Calculated properties

Q: What does r2SCAN+D4 give for GaAlTe5 in I-4, #82?
A: The average ε_∞ is 11.76 and the polarization-averaged long-wavelength refractive index is 3.429.

Task: estimate the DFT (PBEsol) result for GaAlIn3Sc3N8 in P2/m, #10.
Answer: average ε_∞ 9.126 and polarization-averaged long-wavelength refractive index 3.021

Q: What does DFT (r2SCAN) give for TeSO6 in R-3 (on the lattice of TeSeO6) (remark: doubtful)?
A: The average ε_∞ is 6.044 and the polarization-averaged long-wavelength refractive index is 2.458.

Q: What does DFT (r2SCAN) give for CsRb2TlCl4 in I4/mmm?
A: The average ε_∞ is 2.649, the polarization-averaged long-wavelength refractive index is 1.627 and the birefringence (n_e − n_o) is -0.008.

Task: estimate the DFT (PBEsol) result for Al2MgBa2O6 in R-3m, #166.
Answer: average ε_∞ 3.868, polarization-averaged long-wavelength refractive index 1.967 and birefringence (n_e − n_o) 0.022

Q: What does DFT (PBEsol) give for HfAuIn in F-43m (remark: doubtful)?
A: The average ε_∞ is 21.33, the direction-averaged lattice contribution to the thermal conductivity at 300 K is 12.96 W/m-K, the average lattice thermal conductivity of the isotopically pure crystal at 300 K is 13.01 W/m-K and the polarization-averaged long-wavelength refractive index is 4.618.

Q: What does DFT (PBEsol) give for PbGe2Te3 in Cm, #8 (biaxially strained by -1% in the (001) plane) (remark: doubtful)?
A: The average ε_∞ is 44.67 and the polarization-averaged long-wavelength refractive index is 6.683.

Q: What does DFT (PBEsol) give for Zr3Si3N8 in R-3m, #166?
A: The average ε_∞ is 8.911 and the polarization-averaged long-wavelength refractive index is 2.985.